Simulation summary

Compound & System & Method & Remark & Result \\
\hline
clean NiAl(110) surface & F atom (in C4F4; bonded to C; F-C 1.31 Å; one of 2 alike) of reacted hexafluorobutadiene (split into 2 × F (on Al) and C4F4 (on Al and Ni)), coverage 1.08 per nm² & RPBE ΔSCF on r2SCAN+rVV10 geometries & not checked against measurements; other products may be lower & F 1s binding energy plus the adsorbate-free surface's work function, minus the 1s binding energy of F bonded to C in gaseous C$_4$F$_6$ at 1.31 Å from its heavy neighbor -2.57 eV \\
Pd–La pair (neutral atoms, isolated) & lowest electronic state found, classical scattering by the repulsive part of the potential, by centre-of-mass energy & scalar-relativistic r2SCAN & not checked against measurements & cross section for momentum transfer at an energy of 100 eV 5.05 Å²; cross section for momentum transfer at an energy of 300 eV 3.43 Å²; cross section for momentum transfer at an energy of 1000 eV 2.01 Å²; cross section for momentum transfer at an energy of 3000 eV 1.09 Å² \\
H interstitial in amorphous In-Zn-O (In:Zn = 1:3) & 153-atom sample no. 3 & DFT-HSE06 & a learned potential made the glass; not checked against measurements; the RPA puts such levels lower in energy & conduction band minimum minus the (+1/-1) transition level from the lowest formation energy over sites in each charge state (only the hydride included for -1) -1.30 eV; CTL (+1/-1) depth from the CBM, most stable site at each charge -1.20 eV \\
gas-phase reaction GaMe2(NEtMe) → GaHMe2 + MeN=CHMe & - & ωB97M(2)//PBE0-D3(BJ) & not checked against measurements & reaction enthalpy change, ΔH$_{rxn}$ (298 K) 126.7 kJ/mol \\